Compound  Symmetry  Case  Method  Remark  Result
interstitial H in non-crystalline In-Zn oxide of metal ratio In:Zn = 1:2  -  averaged across sites  HSE06 + transition-state theory with r2SCAN prefactors  a learned potential made the glass; not checked against measurements; only 5 of 28 sites gave a value; in r2SCAN it would probably ionise first at some sites; a larger cell would probably lower r2SCAN's barrier at most sites  log10 hopping rate [s⁻¹], metal-bound H to OH, lowest-E_a hop, charge state -1, 100 °C 0.2; log10 hopping rate [s⁻¹], metal-bound H to OH, lowest-E_a hop, charge state -1, 250 °C 3.9; log10 hopping rate [s⁻¹], metal-bound H to OH, lowest-E_a hop, charge state -1, 400 °C 6.0
aluminum nitride  -  substitutional selenium impurity at the nitrogen site, q = -1  DFT (r2SCAN)  -  on-site force constant of Se along the softest direction 15.9 eV/Å²; intermediate principal value of the onsite force-constant tensor Φ_ii of the selenium atom 19.2 eV/Å²; Se self-force constant along the stiffest principal axis 19.7 eV/Å²
*Ni(NO) → *Ni + *NO on Ni(111)  -  -  harmonic transition-state theory on r2SCAN+rVV10//rev-vdW-DF2  the same calculation in rev-vdW-DF2 missed its lab check on barriers  log10 of the site-normalized backward rate constant in s⁻¹ at unit coverages, 300 °C 11.9
gaseous AlMe3(C2H4)⁺  -  doublet, cation of: (ethylene)trimethylaluminium  ωB97X-D3(BJ)  -  net atomic charge of aluminum in the Hirshfeld scheme 0.57 e; least positive Hirshfeld charge on one methyl ligand -0.09 e; highest Hirshfeld charge on any one methyl ligand 0.26 e; total Hirshfeld charge of the C2H4 fragment 0.36 e; Al Hirshfeld spin population 0.13; lowest net spin N_α − N_β on one Me ligand (Hirshfeld partitioning) 0.06
amorphous mixed oxide of indium, gallium and zinc in the atomic proportions 1:3:6  -  O atom (bonded to 1 Ga and 3 Zn; 3.05 Å from the defect) at an O vacancy (charge +2; the missing O was bonded to 4 Zn; nearest metals Zn at 2.2 Å, Zn at 2.3 Å, Zn at 2.5 Å, Zn at 2.6 Å and Zn at 2.7 Å)  DFT (r2SCAN)  not checked against measurements; a learned potential made the glass; without the cell's charged background, about 0.2 eV higher per unit of positive charge; with the core hole its sign may differ  O 1s XPS binding energy shift (initial-state approximation) referenced to the mean of all O sites in the defect-free film 0.53 eV; initial-state O 1s core-level shift (CLS) from the same atom's binding energy in the pristine structure 0.44 eV
the reaction (CH3)2NNH2* → CH3N(CH2)NH2* + H* on Ir(111) precovered with 11.6 F per nm²  -  1.03 nm² cell  harmonic transition-state theory on RPBE//rev-vdW-DF2  any barrier to entering the layer is left out; may be too fast, as any rise to the separated fragments isn't counted  log10 of the reactive sticking probability at 300 °C, assuming no blocking by the layer 0.0
amorphous indium-zinc oxide (5:1 In:Zn)  -  In atom (bonded to 6 O; 2.91 Å from the defect) at interstitial H (charge -1; as a hydroxyl; nearest metals Zn at 2.5 Å, In at 2.6 Å, In at 2.8 Å, In at 2.9 Å and In at 2.9 Å)  DFT (r2SCAN)  not checked against measurements; a learned potential made the glass; it may ionize in a larger cell; metals trap two of the electrons, and in HSE06 such forms are almost never as stable as charge +1; includes a lasting rearrangement of the glass; without the cell's charged background, about 0.2 eV higher per unit of positive charge; with the core hole its sign may differ  In 1s XPS binding energy shift (initial-state approximation) referenced to the mean of all In sites in the defect-free film -0.09 eV; initial-state In 1s core-level shift (CLS) from the same atom's binding energy in the pristine structure 0.09 eV
zinc-blende Si₀.₅Ge₀.₅  -  interstitial manganese atom, ordered alloy, total magnetic moment 5 μB for q = +2 and 4 μB for q = +1  HISS  such values missed their lab check  full width at half maximum of the emission band at 0 K for hole capture at charge +1 0.12 eV
gaseous TaCl4(NC4H8)  -  name: tetrachloro(pyrrolidino)tantalum  ωB97X-D3(BJ)  -  net atomic charge of tantalum in the Hirshfeld scheme 0.63 e; lowest Hirshfeld (stockholder) charge at any one chlorine centre -0.19 e; Hirshfeld charge of the most positive chlorine atom -0.17 e; Hirshfeld charge on the pyrrolidino ligand 0.09 e
the gas-phase dissociative electron attachment e⁻ + IrCl2Br2 → IrCl2Br⁻ + Br  -  -  CCSD(T)//ωB97X-D3(BJ)  not checked against measurements; a ground state's spin is unsure  0 K thermochemical limit for the reaction -1.76 eV
germanium  -  substitutional nitrogen impurity, -1 charge state, 1 × 10²⁰ defects per cm³, excluding phonon scattering by free carriers  r2SCAN + T-matrix and Boltzmann transport  this method missed its lab check on dopants that give free carriers; sensitive to a small gap between the defect's levels  mode-averaged phonon scattering rate at 0.5 THz due solely to defect-induced mass disorder 0.0069 ns⁻¹; mode-averaged phonon scattering rate at 1 THz due solely to defect-induced mass disorder 0.11 ns⁻¹; mode-averaged phonon scattering rate at 1.5 THz due solely to defect-induced mass disorder 0.64 ns⁻¹; mode-averaged phonon scattering rate at 2 THz due solely to defect-induced mass disorder 3.8 ns⁻¹; mode-averaged phonon scattering rate at 3 THz due solely to defect-induced mass disorder 25 ns⁻¹; mode-averaged phonon scattering rate at 4 THz due solely to defect-induced mass disorder 35 ns⁻¹
the reaction SiH* → H* + Si* on Ru(0001)  -  -  RPBE//rev-vdW-DF2  not checked against measurements  surface reaction energy ΔE, each adsorbate in its own cell -0.11 eV
InGaZnO₄ (amorphous)  -  O atom (bonded to 1 In, 1 Ga and 1 Zn; 3.78 Å from the defect) at interstitial H (charge +1; as a hydroxyl; nearest metals Ga at 2.5 Å, Zn at 2.6 Å, Zn at 2.7 Å, In at 2.7 Å and Zn at 3.1 Å)  HSE06 on r2SCAN geometries  such values missed their lab check; a learned potential made the glass  ¹⁷O QCC (C_Q) 3.43 MHz
gallium(III) nitride  -  interstitial molybdenum atom, spin magnetic moments of 2 and 1 μB in charge states +2 and +1, respectively  r2SCAN + one-dimensional multiphonon theory with HSE06 coupling  the carrier changes its orbital on the way; near or past the s-wave limit, so it only shows fast capture; such values missed their lab check badly, and real capture can be far faster  direct MPE electron capture cross section at 300 K (initial charge +2) 3.1e-13 cm²
the gas-phase ion-pair formation e⁻ + InFI → InF⁺ + I⁻ + e⁻  -  -  B2GP-PLYP-D3(BJ)//ωB97X-D3(BJ)  not checked against measurements  0 K thermochemical limit for the reaction 7.88 eV
a shorted capacitor of tetragonal (P4mm) KNbO3 (001) between Rh(001) electrodes  -  17 cation planes thick, ending in NbO2, fcc Rh strained to fit the film, abrupt single-domain model, planes counted from the interface that the polarization points away from  r2SCAN+rVV10  not checked against measurements  layer-averaged cation Bader charge (cation layer 1) 2.56 e; layer-averaged cation Bader charge (cation layer 2) 0.83 e; layer-averaged cation Bader charge (cation layer 3) 2.85 e; layer-averaged cation Bader charge (cation layer 4) 0.83 e; layer-averaged cation Bader charge (cation layer 5) 2.86 e; layer-averaged cation Bader charge (cation layer 6) 0.83 e
Zr3Al3C5  P63/mmc  r2SCAN structure  DFT-PBEsol  -  (ρ₀λ)_a, constant mean free path 22.2 ×10⁻¹⁶ Ω m²; ρλ along the c axis at constant λ 1050 ×10⁻¹⁶ Ω m²; ρ×λ figure of merit (constant mean free path, from the isotropic average of the conductivity tensor) 32.9 ×10⁻¹⁶ Ω m²
Cu self-diffusion along the Σ11 (113)[1-10] symmetric tilt grain boundary in fcc Cu  -  -  DFT-PBEsol  the same calculation in r2SCAN missed its lab check  Q = E_f + E_m along [1-10] (E_f = 0 if no defect must form) 1.37 eV; Q = E_f + E_m along [33-2] (E_f = 0 if no defect must form) 1.84 eV; minimum activation energy over directions, referenced to bulk diffusion -0.70 eV
rocksalt MgO/BeO (111) superlattice  -  alternating 4 and 2 cation planes, zero stress, space group P1  DD-PBE0 on r2SCAN+rVV10 geometries  not checked against measurements; the rock-salt cell is partly reconstructed; functionals give different space groups  computed energy band gap 7.51 eV
an O vacancy near the interface of amorphous HfO2 on amorphous Al2O3  -  0.5 Å into the amorphous Al2O3 from interface 2, at a site bonded to 2 Al + 1 Hf  DFT (r2SCAN)  one site in one model; a metastable level in HSE06; the same calculation in HSE06 missed its lab check  E(+1/0) − E_V, with E_V of amorphous HfO₂ 2.15 eV
H atom transfer from adsorbed SiH₂I to the Si-terminated TaSi₂(10-12) surface, leaving SiHI*  -  -  harmonic transition-state theory on r2SCAN+rVV10//rev-vdW-DF2  the same calculation in rev-vdW-DF2 missed its lab check on barriers  base-10 logarithm of the forward reaction rate constant in s⁻¹ at 200 °C 10.8; base-10 logarithm of the forward reaction rate constant in s⁻¹ at 300 °C 11.3; base-10 logarithm of the forward reaction rate constant in s⁻¹ at 400 °C 11.6; log10 of the site-normalized backward rate constant in s⁻¹ at unit coverages, 300 °C 7.5
HF-assisted hydrolysis of the Si–Cl bond in SiCl₂(OH)-Cl in aqueous solution  -  with 3 extra explicit water molecules and 1 M etchant, via an associative route  ωB97M-V/SMD//B3LYP-D4  this method missed its lab check  relative electronic energy of the product complex (separated reactants set to zero) -76.0 kJ mol⁻¹
wurtzite-type Al₀.₆₇Sc₀.₃₃N with yttrium substituted on 8.33% of the cation sites  -  (0001) layer biaxially strained by 0%, one Al₂₈Sc₁₆Y₄N₄₈ quasirandom cell, no configurational averaging  DFT-PBEsol  not checked against measurements  low-frequency dielectric constant for E ⊥ c, clamped cell 10.66; low-frequency dielectric constant for E ∥ c, clamped cell 15.07
surface reaction CH₂C(O)CHC(C)O* + O* ⟶ CHC(O)CHC(C)O* + OH* on the Mo(111) slab  -  -  rev-vdW-DF2  -  breaking C-H bond distance at the TS 1.45 Å; H–O distance in the transition state, forming bond 1.22 Å; rigid-slab imaginary frequency at the first-order saddle point, given as a positive number 1364 cm⁻¹; net charge on the adsorbate at the saddle point (Bader partitioning) -3.49 e; ZPVE correction to the forward barrier height -0.15 eV
CHCHCHC/t-MoSi₂(112) (Si-terminated)  -  -  optB88-vdW//rev-vdW-DF2  the same calculation in rev-vdW-DF2 missed its lab check  formation energy relative to CH₄(g) and H₂(g) 4.28 eV
reaction Sc(Me-amd)3(g) + 3 Al(CH3)3(g) → Al3Sc(s) + 3 CH3CHNCH3(g) + 9/2 C2H4(g) + 3 HCN(g) + 6 H2(g)  -  Me-amd: N,N'-dimethylacetamidinate  ωB97M(2) with measured sublimation enthalpies and rev-vdW-DF2's formation energy of the solid  the same calculation in ωB97M-V missed its lab check  ΔH_r at 298 K 11.69 eV
amorphous Ir45Ta55  -  without spin  DFT (r2SCAN)  not checked against measurements; a learned potential made the glass; rough, from one cell  bulk modulus 260 GPa
isolated neutral Si–Tl atom pair  -  lowest-energy state found, zero impact parameter, as a function of c.m. collision energy  scalar-relativistic LDA  not checked against measurements; lacks spin-orbit coupling, which matters here  minimum interatomic separation R_min in a collision at 1 eV 1.866 Å; minimum interatomic separation R_min in a collision at 3 eV 1.761 Å; minimum interatomic separation R_min in a collision at 10 eV 1.569 Å; minimum interatomic separation R_min in a collision at 30 eV 1.336 Å; minimum interatomic separation R_min in a collision at 100 eV 1.063 Å
free-standing HfO₂ slab (parent phase: monoclinic P21/c, orientation: (100), cation layers: 7)  -  bare surfaces  r2SCAN+rVV10  not checked against measurements  surface stress f_xx (x along the 5.18 Å cell edge, tensile > 0) 1.94 N/m; τ_⊥ (surface stress normal to the 5.18 Å cell edge, tension positive) 1.85 N/m; magnitude of the surface shear stress along the 5.18 Å cell edge 2.76 N/m
reaction GeBr₂(g) + e⁻ → GeBr⁻(g) + Br(g)  -  -  CCSD(T)//ωB97X-D3(BJ)  not checked against measurements  0 K thermochemical limit for the reaction 1.97 eV
cubic carbon  #227  substitutional antimony impurity, neutral charge state, 1 unpaired electron, defect concentration 1 × 10²⁰ cm⁻³  r2SCAN + T-matrix and Boltzmann transport  this method missed its lab check; leaves out scattering by the defect's spin or reorientation; rough, as its electronic state depends on the k-points; the force constants are rough; sensitive to a small gap between the defect's levels  κ_L (300 K, boundary MFP 20 nm) 58.6 W m⁻¹ K⁻¹; κ_L (300 K, boundary MFP 100 nm) 145 W m⁻¹ K⁻¹; κ_L (300 K, boundary MFP 1000 nm) 244 W m⁻¹ K⁻¹
cubic tungsten  #229  fully relaxed (001)[100] shear deformation  DFT (r2SCAN)  -  W–W distance for the most elongated W–W neighbor pair under 17.5% shear strain 2.925 Å; W–W distance for the most elongated W–W neighbor pair under 21% shear strain 2.965 Å; W–W distance for the most elongated W–W neighbor pair under 23.7% shear strain 2.997 Å; W–W distance for the most elongated W–W neighbor pair under 24.5% shear strain 3.006 Å; W–W distance for the most elongated W–W neighbor pair under 25.4% shear strain 3.017 Å; W–W distance for the most elongated W–W neighbor pair under 26.2% shear strain 3.029 Å